When LiN3 (space group R-3m, No. 166) is calculated with WC, the V/N is 11 Å^3/atom.